{"compound": "P-doped silica glass (PSG, atomic P/Si = 1/8, Si32P4O74 supercell)", "system": "reaction Si-O + HF → Si-F + H-O of one molecule with one Si-O bond, at one 1.61 Å bond picked as typical, with the attacked Si bonded to 4 O, and the leaving O to 2 Si at an angle of 162° to the bond, before the molecule comes", "method": "r²SCAN+rVV10", "remark": "the glass is a bond-switching model", "net charge on the attacked Si by Bader partitioning [e]": 3.28, "net Bader charge on the departing O [e]": -1.64}
{"compound": "amorphous gallium zinc oxide with an atomic Ga:Zn ratio of 1:5", "system": "O atom (bonded to 3 Zn; 3.82 Å from the defect) at an O vacancy holding two H (charge 0; as two H on metals; the missing O was bonded to 2 Ga and 1 Zn; nearest metals Ga at 1.7 Å, Zn at 1.9 Å, Ga at 2.9 Å, Zn at 3.4 Å and Zn at 3.6 Å)", "method": "HSE06 on r²SCAN geometries", "remark": "such values missed their lab check; a learned potential made the glass; includes a lasting rearrangement of the glass", "nuclear quadrupole coupling constant C_Q of ¹⁷O [MHz]": 5.26}
{"compound": "sinoite (Si2N2O)", "system": "hydrogen–nitrogen complex (H(i)–N(O)), charge +1, spin 1/2, about Cs symmetry, nucleus: N with 1 H at 1.03 Å and 2 Si at 1.78 Å, part of the defect and with the most spin", "method": "r²SCAN on HSE06 geometries", "¹⁴N NQCC [MHz]": -1.69, "net spin within the atom's Voronoi cell [electrons]": 0.488}
{"compound": "amorphous indium gallium zinc oxide with an atomic ratio of In:Ga:Zn = 2:1:2", "system": "Zn atom (bonded to 5 O; 3.87 Å from the defect) at an O vacancy (charge 0; the missing O was bonded to 2 In and 2 Zn; nearest metals In at 2.0 Å, In at 2.2 Å, Zn at 2.6 Å, Zn at 3.1 Å and In at 3.7 Å)", "method": "HSE06 on r²SCAN geometries", "remark": "such values missed their lab check; a learned potential made the glass; it may ionize in a larger cell", "C_Q (e²qQ/h) of ⁶⁷Zn [MHz]": 21.5}
{"compound": "scission of surface-bound CHCC into surface-bound CH and C2 on the Al termination of θ-CuAl2(001)", "method": "harmonic transition-state theory on rev-vdW-DF2", "remark": "this method missed its lab check on barriers; the surface itself rearranges", "log10 kf(200 °C) in s⁻¹": -0.1, "log10 kf(300 °C) in s⁻¹": 2.2, "log10 kf(400 °C) in s⁻¹": 3.8}
{"compound": "atomic O adsorbed on a free monolayer of MoSe2", "system": "coverage 0.66 per nm²", "method": "r²SCAN+rVV10", "Bader charge on the adsorbate (net, positive for electron loss) [e]": -1.13, "vacuum level shift upon adsorption [eV]": 0.00, "adsorbate magnetic moment, Hirshfeld spin analysis, magnitude [μB]": 0.00}
{"compound": "fcc Cu Σ9 (221)[1-10] symmetrical tilt grain boundary with Pb impurity", "system": "one solute atom per 0.77 nm²", "method": "DFT-r2SCAN", "remark": "only its sign was checked against measurements", "effect of solute on work of separation, per solute atom, Rice-Wang (positive = cohesion-enhancing, negative = embrittling), ground-state solute site on either fracture surface [eV]": -2.04, "ΔW_sep (solute at its lowest-energy fracture-surface site) [J/m^2]": -0.43}
{"compound": "loss of OH from TiF2(OH) to give TiF2 in the gas phase", "method": "PBE0-D3(BJ)//ωB97X-D3(BJ)", "remark": "not checked against measurements", "bond dissociation energy (BDE) at 0 K [eV]": 5.05}
{"compound": "gaseous CrO2Cl2", "system": "name: dichlorodioxochromium", "method": "ωB97X-D3(BJ)", "center-to-ligand Cr-O separation [angstrom]": 1.529, "center-to-ligand Cr-Cl separation [angstrom]": 2.106, "angle subtended at Cr by two Cl atoms [°]": 111, "θ(Cl–Cr–O) [°]": 109, "angle subtended at Cr by two O atoms [°]": 109}
{"compound": "hydrogenated amorphous SiC with 42 atomic percent hydrogen (simulated as Si40C44H60)", "system": "one NO molecule, at one cell's bottleneck, centred 1.54 Å from the nearest atom of the undisturbed glass, closest contact O to H 1.98 Å", "method": "rev-vdW-DF2 on r²SCAN+rVV10 geometries", "remark": "not checked against measurements; the glass is a bond-switching model; the search can miss sites where the gas takes an electron or reacts; for the intact gas, which may also react with the glass", "permeation energy barrier ΔE_perm (top of the easiest pathway through the glass, with the free gas as zero) [eV]": 1.57, "migration energy Em (deepest site to the peak of the lowest-barrier path across the glass) [eV]": 1.54}
{"compound": "amorphous SiO2 surface with an OH density of 4.1 nm⁻²", "system": "reaction O-H* + Ru(C6H6)(chd) → O-Ru(C6H6)(chd·H)* (Ru(C6H6)(chd) = (benzene)(1,3-cyclohexadiene)ruthenium) at a full inhibitor layer of (dimethylamino)trimethylsilane (bound by SiMe3(NMe2) + H* → SiC3H9* + C2H7N; 2.8 per nm²), 1.45 nm² cell, gas at 10 Pa", "method": "transition-state theory on HSE06-D3(BJ)//r²SCAN+rVV10", "remark": "not checked against measurements; a spectator ligand has slipped on or left its metal; one patch of a glass that a learned potential made; the product can fall back, so it assumes a further step that takes 1 s; the slab has a lower form; with estimated vibrations", "log10 of the net rate per site in s⁻¹ at 150 °C, ignoring competing reactions": -45.8, "log10 of the net rate per site in s⁻¹ at 250 °C, ignoring competing reactions": -40.0, "log10 of the net rate per site in s⁻¹ at 350 °C, ignoring competing reactions": -36.0}
{"compound": "amorphous indium gallium zinc oxide with an atomic ratio of In:Ga:Zn = 1:2:1", "system": "O atom (neighbours Ga at 1.82 Å (which has 4 O), Ga at 1.89 Å (5 O), In at 2.09 Å (5 O); 2.66 Å from the defect) at an O vacancy (charge 0; the missing O was bonded to 1 In, 2 Ga and 1 Zn; nearest metals Ga at 1.6 Å, In at 1.7 Å, Ga at 2.5 Å, Zn at 2.6 Å and In at 3.8 Å)", "method": "DFT-r2SCAN", "remark": "not checked against measurements; a learned potential made the glass; with the core hole its sign may differ", "initial-state ΔBE(O 1s) vs. the O mean in the defect-free film [eV]": 0.08, "initial-state O 1s core-level binding energy shift relative to the same atom in the defect-free structure [eV]": 0.27}
{"compound": "4H-SiC", "system": "substitutional aluminum impurity at the silicon site (Al(Si)), in its lowest form at each charge", "method": "DFT-r2SCAN", "remark": "not checked against measurements", "lowest eigenvalue of the elastic dipole tensor in charge state 0 (positive for lattice expansion) [eV]": -0.2, "second-largest principal component of the elastic dipole tensor for charge state 0 (positive if the defect expands the lattice) [eV]": 7.5, "largest principal value of the elastic dipole tensor in charge state 0 (positive for lattice expansion) [eV]": 7.7}
{"compound": "Ir(111), with a quarter layer of O in fcc hollows (2×2)", "system": "surface Ir atom (bonded to 9 Ir, and to C of the adsorbate; 1.1 Å below the adsorbate-free surface's top heavy atom) beside intact adsorbed (1,3-cyclohexadiene)(methylcyclopentadienyl)iridium, coverage 0.98 per nm²", "method": "r²SCAN ΔSCF on r²SCAN+rVV10 geometries", "remark": "its lab check passed, but had no case like this", "Fermi-referenced Ir 4f7/2 XPS binding energy calibrated to a single measured peak [eV]": 60.47, "Ir 4f7/2 BE shift from the substrate signal [eV]": -0.33, "Ir 4f7/2 BE shift from the substrate line (initial-state part only) [eV]": -0.50, "final-state term of ΔEB(Ir 4f7/2) relative to the substrate peak [eV]": 0.17}
{"compound": "InGaZnO4 (amorphous, quench rate = 270 K/ps)", "system": "In atom (bonded to 5 O at 2.04 to 2.25 Å), defect-free, quenched sample 6", "method": "LAK on r²SCAN geometries", "remark": "such values missed their lab check, which had only other elements; a learned potential made the glass", "¹¹⁵In NQCC (C_Q) [MHz]": 210}
{"compound": "the reaction MoO2(NH)Br2* → MoO2Br2* + NH* on Mo/N-terminated β-Mo2N(001)", "method": "harmonic transition-state theory on RPBE//rev-vdW-DF2", "log10 kf(200 °C) in s⁻¹": 0.2, "log10 kf(300 °C) in s⁻¹": 2.5, "log10 kf(400 °C) in s⁻¹": 4.1, "log₁₀(k_−1/s⁻¹), reverse step, per site with θ = 1 for each reacting adsorbate, T = 300 °C": -6.1}
{"compound": "initially bare TiN(100) in which 5.6 N per nm² have been substituted by O", "system": "reaction N(surface) + H2O(g) + 1/2 H2(g) → O(surface) + NH3(g), 0.71 nm² cell", "method": "r²SCAN+rVV10", "remark": "not checked against measurements", "average reaction energy from zero to this coverage [eV]": -0.44, "avg. reaction energy, initial coverage 2.8 nm⁻², final coverage as stated [eV]": -0.36}
{"compound": "vacuum-separated Hf0.5Zr0.5O2 (110) slab containing 8 cation planes and constructed from the non-centrosymmetric orthorhombic structure (space group Pca2_1)", "system": "polar axis c, Hf and Zr in alternate planes, 2×1 cell, bare", "method": "one-shot HSE06 on r²SCAN+rVV10 orbitals and geometries", "remark": "this method missed its lab check; the k-mesh can miss a band edge", "ionisation potential from the bulk valence band maximum averaged over the two faces [eV]": 6.91}
{"compound": "HfCp(NMe2)3 adsorbed on bare Si0.5Ge0.5(100), with buckled dimers (p(2×2))", "system": "coverage 0.82 per nm², reacted: split into HfC9H17N2 (on Ge) and C2H6N (on Si), 1 Hf-N bond opened", "method": "r²SCAN+rVV10", "remark": "this method missed its lab check; one random arrangement of the alloy; other products may be lower", "adsorption energy of the reacted state relative to the gas-phase molecule (negative if exothermic) [eV]": -2.69}
{"compound": "the gas-phase dissociative electron attachment e⁻ + GeHMeCl2 → GeHMeCl⁻ + Cl", "method": "CCSD(T)//ωB97X-D3(BJ)", "remark": "not checked against measurements", "reaction threshold energy from thermochemistry at 0 K [eV]": 2.06}
{"compound": "asymmetric 45.0° grain boundary (4 -4 1)/(-1 -14 10) (Σ99) in CsCl-type RuAl", "method": "DFT-PBEsol", "remark": "not checked against measurements", "GBE [J/m^2]": 1.79}
{"compound": "pair of neutral Nb and Tc atoms in vacuum", "system": "lowest electronic state found, classical scattering by the repulsive part of the potential, by centre-of-mass energy", "method": "scalar-relativistic PBE0", "remark": "not checked against measurements", "diffusion cross section at 100 eV [Å²]": 4.31, "diffusion cross section at 300 eV [Å²]": 2.95, "diffusion cross section at 1000 eV [Å²]": 1.74, "diffusion cross section at 3000 eV [Å²]": 0.916}
{"compound": "amorphous TiO2 surface with an OH density of 4.1 nm⁻²", "system": "reaction Ru(tmm)(CO)3 → Ru(tmm)(CO)2* + CO (Ru(tmm)(CO)3 = tricarbonyl(trimethylenemethane)ruthenium) at a full inhibitor layer of pyridine (bound by pyridine + H* → C5H6N*; 1.4 per nm²), less one molecule per cell,, 1.46 nm² cell, gas at 10 Pa", "method": "transition-state theory on r²SCAN+rVV10", "remark": "not checked against measurements; an unconfirmed saddle; one patch of a glass that a learned potential made; with estimated vibrations", "log10 of the net rate per site in s⁻¹ at 150 °C, ignoring competing reactions": -14.3, "log10 of the net rate per site in s⁻¹ at 250 °C, ignoring competing reactions": -11.7, "log10 of the net rate per site in s⁻¹ at 350 °C, ignoring competing reactions": -10.0}
{"compound": "aqueous conversion of [Zr(C2O4)(OH)2(H2O)3] (pentagonal bipyramidal, singlet, ligand bound by 2 carboxyl O) to [Zr(C2O4)(OH)2(H2O)2] (octahedral, singlet, ligand bound by 2 carboxyl O)", "system": "balanced by liquid water; ligand, in any protonation state: oxalate", "method": "PBE0-D3(BJ)/SMD//B3LYP-D4 with no outer waters", "remark": "not checked against measurements", "standard Gibbs energy difference (products − reactants) at 25 °C [kJ mol⁻¹]": -3.6}
{"compound": "tetragonal (P42/nmc) Hf0.5Zr0.5O2 with Ca on 3.12% of the cation sites, compensating vacancies on 1.56% of the O sites and uncompensated vacancies on 3.12% of the O sites", "system": "stress-free, one quasi-random Zr16Hf15CaO61 cell", "method": "DFT-PBEsol", "remark": "not checked against measurements; the tetragonal cell is distorted, and is tetragonal only on average; the atoms moved further after the cell was relaxed, which leaves some stress", "shortest cell edge in the pseudocubic setting [angstrom]": 5.064, "pseudocubic lattice parameter bpc, with apc ≤ bpc ≤ cpc [angstrom]": 5.069, "pseudocubic long-axis length [angstrom]": 5.150}
{"compound": "vapor-phase conversion of HfCl4 and AlH(CH3)2 into HfHCl3 and Al(CH3)2Cl by exchange of ligands", "method": "collision-limit rate theory on ωB97M-V//ωB97X-D3(BJ)", "remark": "not checked against measurements; no saddle was found, and the real rate may be far lower", "log10 of an upper limit on the rate constant (cm³ molecule⁻¹ s⁻¹) at 100 °C in the high-pressure limit": -12.0, "log10 of an upper limit on the rate constant (cm³ molecule⁻¹ s⁻¹) at 200 °C in the high-pressure limit": -11.3, "log10 of an upper limit on the rate constant (cm³ molecule⁻¹ s⁻¹) at 300 °C in the high-pressure limit": -10.8, "log10 of an upper limit on the rate constant (cm³ molecule⁻¹ s⁻¹) at 400 °C in the high-pressure limit": -10.4}
{"compound": "CCCC(ads) → 2 C2(ads) on Al3Ta(110) with Al termination", "method": "r²SCAN+rVV10//rev-vdW-DF2", "remark": "the same calculation in rev-vdW-DF2 missed its lab check", "forward barrier Ea,fwd, referenced to the adsorbed reactant [eV]": 0.68}
{"compound": "the reaction SiH4* → SiH3* + H* on Mo(110) precovered with 6.2 Br per nm²", "system": "1.12 nm² cell", "method": "optB88-vdW//rev-vdW-DF2", "remark": "the same calculation in rev-vdW-DF2 missed its lab check on clean surfaces' barriers", "apparent activation energy relative to the gas-phase reactant [eV]": -0.99}
{"compound": "bulk HfF4", "space_group": "C2/c", "system": "etch reaction HfF4(s) + 2 CO(g) → HfF4(CO)2(g)", "method": "HSE06-D3(BJ)//r²SCAN+rVV10", "remark": "only r2SCAN+rVV10 has a lab check's verdict", "overall reaction energy, normalized per atom removed [eV]": 1.83}
{"compound": "Ti_Ir defect 0.3 Å beneath the Al/Ir-terminated (110) surface of IrAl", "method": "RPBE on rescaled rev-vdW-DF2 geometries", "remark": "the same calculation in rev-vdW-DF2 missed its lab check on pure metals", "E_f(Ti_Ir) with respect to solid Ti and Ir [eV]": 0.39, "impurity segregation energy, E(this site) − E(same site type 4.4 Å deep) [eV]": -1.15}
{"compound": "baddeleyite-type HfO2", "system": "hydrogen–vacancy complex (H(i)–V(Hf)), charge -3, atom: O with 3 Hf at 2.03 to 2.15 Å, 2.4 Å from the defect", "method": "HSE06 ΔSCF on r²SCAN geometries", "remark": "such values missed their lab check", "O 1s binding energy shift with respect to the corresponding site in the pristine bulk [eV]": -1.43, "O 1s core-level binding energy shift relative to the average over O sites in the perfect crystal [eV]": -1.17}
{"compound": "cleavage of the CH2–H bond in gas-phase CH3", "method": "CCSD(T)//ωB97X-D3(BJ)", "remark": "not checked against measurements", "bond dissociation energy (BDE) at 0 K [eV]": 4.70}